Calculated properties

crystal; space group; system; method; remark; result; observed
ordered Ge₀.₇₅Si₀.₂₅; C2/m; -; GGA-PBEsol; -; "computed widest DOS gap near the Fermi level EF 0.346 eV; computed E_LUMO − E_HOMO 0.346 eV"; -
GaFeCr₂N; P4/mmm; neutral iron-on-chromium antisite (Fe_Cr), 30-atom supercell; r2SCAN+rVV10; -; "density of electronic states g(E) within roughly 0.4 eV on either side of the Fermi level 0.689 states/eV per atom; spin polarization near the Fermi level 0.47 %; total magnetic moment per cell 43.57 μB; maximum site-projected spin moment 2.510 μB"; -
YLaPS; R3m; neutral yttrium vacancy defect (Vac_Y), 52-atom supercell; HSE; -; density of electronic states g(E) within roughly 0.4 eV on either side of the Fermi level 0.262 states/eV per atom; -
Cs5KBi2; P-6m2; neutral Cs vacancy (next to 4 Bi and 7 Cs), 32-atom cell, from the pure elements; GGA-PBEsol; -; formation energy E_f 0.83 eV; -
NpB12; Fm-3m; (001) surface, 11.1 Å film; LDA; -; workfunction 5.32 eV; -
Pt3AgCu4; Pmm2; -; EAM (force field); -; "polycrystalline shear modulus in the Voigt-Reuss-Hill approximation 40.64 GPa; Hill Young's modulus EH 112.4 GPa; frequency of the highest optical mode at Γ in the computed cell 245.8 1/cm; Poisson's ratio νH in the Hill approximation 0.383; longitudinal acoustic velocity (polycrystalline average) 3.795 km/s; shear sound speed (polycrystalline) 1.654 km/s"; -
Ta₂Zr₃HfN₆; Cm; sulfur on the nitrogen site (S_N) (next to 2 Hf, 2 Ta and 2 Zr), on 1 of 18 sublattice sites; r2SCAN+rVV10; doubtful: it includes the strain energy of another functional's geometry; substitutional energy 2.76 eV; -
Ba2SrB2O6; C2/m; -; GGA-PBEsol; -; computed smallest direct gap 3.672 eV; -
In₄BSb₅; Cm; -; r²SCAN; -; density of electronic states g(E) within roughly 0.4 eV on either side of the Fermi level 0.057 states/eV per atom; -
TaB₂; I4₁/amd; -; GGA-PBEsol; -; heat of formation -0.70 eV atom⁻¹; TaB2 (hexagonal, P6/mmm): formation enthalpy = -209.2 kJ/mol (298 K)
BiPO4; Cmcm; (100) surface, 7.0 Å film; PBEsol+D3(BJ); -; E_vac − E_CBM 2.21 eV; -
AlGaPSb; P-4m2; neutral phosphorus-on-gallium antisite (P_Ga), 32-atom supercell; r2SCAN+D4; -; "total magnetic moment per cell 0.000 μB; maximum site-projected spin moment 0.000 μB"; -
VTe₄; P4/mcc; (100)-oriented surface, t_film = 6.4 Å; HISS+SOC; -; computed band gap 0.00 eV; -
Zn₃MgCsAs₃; Pmm2; -; GGA-PBEsol; doubtful: the gap is so narrow that the bands may be inverted; conduction-band effective mass 0.18 m₀; -
PbGe2F6; C2/m; (010) surface, 13.9 Å film; HISS+SOC; -; E_vac − E_CBM 2.21 eV; -
Ta2TiC3; P-3m1; Si substituting for C (site 4 of 4), 1 in 24; r2SCAN+SOC; -; density of electronic states g(E) within roughly 0.4 eV on either side of the Fermi level 0.288 states/eV per atom; -
TiF; R-3m; ultrathin sheet, 2-layer stack; LDA; -; density of electronic states g(E) within roughly 0.2 eV on either side of the Fermi level 0.339 states/eV per atom; -
hexagonal GdH₃; P-3c1; neutral hydrogen vacancy defect (Vac_H) (12-fold site), 24-atom supercell; SOGGA; doubtful; spin polarization near the Fermi level -24.90 %; -
TaCoSi; F-43m; Mo substituting for Ta, 1 in 8; HSE; doubtful; "total magnetic moment per cell 0.250 μB; maximum site-projected spin moment 0.066 μB"; -
Sn₂NbTa₃O₁₂; P1; -; PBEsol0+SOC; -; Ta₂SnO₆–Nb₂SnO₆ mixing energy (C2/c endmembers as reference) -0.114 meV atom⁻¹; -
Zn₅La₄Ca; P4/mmm; (110)-oriented surface, t_film = 10.4 Å; r2SCAN+SOC; -; density of electronic states g(E) within roughly 0.2 eV on either side of the Fermi level 0.734 states/eV per atom; -
SrCaHgAs2; Cmc21; (100) surface, 8.7 Å film; HSE; -; ionization potential (IP) 4.22 eV; -
NiIrTiSc; F-43m; (110)-oriented surface, t_film = 8.8 Å; HSE; -; density of electronic states g(E) within roughly 0.2 eV on either side of the Fermi level 0.541 states/eV per atom; -
Zr3Ni; Cmcm; (100) surface, 8.0 Å film; HSE; doubtful: it includes the strain energy of another functional's geometry; surface energy σ 1.82 J/m^2; -
AlPd₂Pt; I4/mcm; (101)-oriented surface, t_film = 11.1 Å; HSE; -; computed band gap 0.00 eV; -
ZrS₂; R-3m; -; MS2; -; computed smallest direct gap 1.951 eV; -
Co2FeAl; Fm-3m; Sb substituting for Fe, 1 in 8; r²SCAN; doubtful; "density of electronic states g(E) within roughly 0.4 eV on either side of the Fermi level 0.318 states/eV per atom; spin polarization near the Fermi level 20.25 %"; -
InTe; Fm-3m; Sb substituting for In, 12.5% Sb; WC; doubtful: the k-mesh, or the interpolation on it, may be too coarse; density of electronic states g(E) within roughly 0.4 eV on either side of the Fermi level 0.459 states/eV per atom; -
GaHgSbTe; R3m; (11-20)-oriented surface, t_film = 8.9 Å; MS0; doubtful: it includes the strain energy of another functional's geometry; surface energy σ 0.32 J/m^2; -
Y3Au4Si4; Immm; Ag substituting for Au (3-fold site), 25% Ag; v2-sregTM; -; density of electronic states g(E) within roughly 0.4 eV on either side of the Fermi level 0.389 states/eV per atom; -
CrZr₇N₈; R-3m; neutral chromium-on-zirconium antisite (Cr_Zr) (site 1 of 4), pure-element reservoirs, 48-atom supercell; GGA-PBEsol; -; formation energy E_f 3.51 eV; -
Sc₂Ba₂O₅; Ima2; neutral copper in an interstitial position (Cuᵢ), pure-element reservoirs, 36-atom supercell; MACE-MPA-0+D3(BJ) (machine-learned potential); -; formation energy E_f 2.41 eV; -